Computed values

compound & symmetry & case & functional & remark & result \\
\hline
hexagonal WC & - & - & SevenNet-0 (machine-learned potential) & without LO-TO splitting & highest phonon wavenumber at q = 0 (without LO–TO splitting) 467 cm-1 \\
orthorhombic Ca$_4$TeSeF$_4$ & Cmmm & ε$_{biax}$ = +3% in the (001) plane & HSE06 & - & longest F–X distance (X = first-shell neighbor) 2.366 Å; strain perpendicular to the (001) plane -2.267 % \\
monoclinic LaSr$_2$NaSe$_4$ & P2/m & ε$_{biax}$ = -1.5% in the (001) plane & PET-OMAD-S (machine-learned potential) & - & strain energy E$_s$ 2.529 meV/atom; half-trace of the in-plane stress tensor (compression negative) -0.977 GPa \\
MoCo3 & I4/mmm & - & SevenNet-0 (machine-learned potential) & - & lowest zone-center optical phonon frequency (negative if imaginary) 151.9 cm-1 \\
InGaB4N6 & Cm & - & HSE06 & - & theoretical minimum direct band gap 1.933 eV \\
tetragonal Pt$_2$ScSi$_2$ & I4/mmm & keeping the ScNi$_2$Si$_2$ lattice & PBEsol & - & density of states within about 0.2 eV of the Fermi energy 0.385 states/eV per atom \\
rhombohedral Al$_2$B$_3$P$_4$As & R3m & - & PET-MAD-S 1.6 (machine-learned potential) & - & G$_{Hill}$ 81.17 GPa; E$_{Hill}$ 195.0 GPa; C$_{11}$ 213.5 GPa; C$_{12}$ 38.89 GPa; C$_{13}$ 49.31 GPa; C$_{33}$ 287.3 GPa \\
monoclinic Ga$_2$In$_2$Te$_5$Se & Cm & - & PBEsol+D3(BJ) & doubtful: it includes the strain energy of another functional's geometry & mixing energy relative to InGaSe$_3$ and InGaTe$_3$ in the Cmc21 structure 15.72 meV/atom \\